BaSrInSbO6 (F-43m) was studied in r2SCAN, where its gap slope with pressure equals 79.7 meV/GPa, its calculated gap slope with log volume equals -12.2 eV, its calculated least direct gap slope with log volume equals -12.2 eV and its hydrostatic bulk modulus equals 153 GPa.